Compound  Symmetry  Functional  Result
monoclinic RbKTeSe4  Cm  r²SCAN+rVV10  computed least direct gap with spin-orbit coupling 1.21 eV
orthorhombic lithium copper tantalum sulfide Li3Cu3Ta2S8  I222  r²SCAN + spin-orbit coupling  r2SCAN gap with the coupling 2.30 eV
Ti2Au2In  P4/mbm  r²SCAN  colour CIELAB (L*) 80; colour CIELAB (a*) -1; colour CIELAB (b*) 3; colour CIELAB (C*) 3
hexagonal zirconium bismuth phosphide Zr6Bi2P  P-62m  r²SCAN  colour CIELAB (L*) 78; colour CIELAB (a*) -2; colour CIELAB (b*) 13; colour CIELAB (C*) 14
rhombohedral Pb4InSb3O13  R3m  HSE06  computed band gap 2.37 eV
monoclinic C14H20N2O2  P21/c  r²SCAN+rVV10 shifted to the HSE06 gap  onset of direct absorption at 1 per μm 4.05 eV; computed onset above band gap 0.00 eV; onset of direct absorption at 10 per μm 4.07 eV; direct absorption at 589 nm 0.00 per μm; efficiency of an ideal solar cell 0.5 μm thick by direct absorption 0.0 %
tetragonal CrIrSbO6  P42nm  r²SCAN+U  nearest neighbours (Cr–O) 1.97 Å; nearest neighbours (Ir–O) 1.97 Å; nearest neighbours (Sb–O) 1.99 Å
monoclinic C10H11ClO3  Cc  HSE06  computed band gap 5.05 eV
trigonal sodium lanthanum bromide Na4La2Br9  P-3c1  r²SCAN+rVV10  electrons per atom (filled shells, La 5d) 1.7; electrons per atom (filled shells, La 4f) 0.2; band centre from the valence band top (filled shells, La 4f) -2.71 eV; electrons per atom (filled shells, Br 4p) 5.5; band centre from the valence band top (filled shells, Br 4p) -4.48 eV
orthorhombic niobium tungsten silicide NbW2Si6  C222  r²SCAN  computed band gap 0.00 eV
Pd4CuSb  C2/m  r²SCAN  reflectance (450 nm) 54 %; reflectance (550 nm) 58 %; reflectance (633 nm) 62 %; reflectance (650 nm) 63 %
orthorhombic Ra-Mg-Bi compound Ra2MgBi2  Ibam  r²SCAN+rVV10  field gradient Vzz (Ra) -6.75 ×10²¹ V/m²; field gradient's asymmetry (Ra) 0.06; field gradient Vzz (Mg) -0.115 ×10²¹ V/m²; field gradient's asymmetry (Mg) 0.69; quadrupole coupling size (Mg) 0.552 MHz; highest NQR line (Mg) 0.154 MHz
hexagonal La3CSb  P63/mmc  r²SCAN+rVV10  bulk modulus 49 GPa
tetragonal Sc-Mg-Rh-In compound ScMg2Rh4In  P4/mmm  r²SCAN  field gradient Vzz (Sc) 0.53 ×10²¹ V/m²; field gradient's asymmetry (Sc) 0.00; quadrupole coupling size (Sc) 2.84 MHz; highest NQR line (Sc) 0.609 MHz; field gradient Vzz (Rh) 2.66 ×10²¹ V/m²; field gradient's asymmetry (Rh) 0.84
Ba4As2O  P21/m  r²SCAN+rVV10  gap slope with pressure 157 meV/GPa; computed gap slope with log volume -3.85 eV; computed least direct gap slope with log volume -3.57 eV; hydrostatic bulk modulus 24.5 GPa
tetragonal Y-Cu-Ga compound YCuGa3  I4mm  r²SCAN  permittivity at 633 nm (ε1) 6.6; permittivity at 633 nm (ε2) 36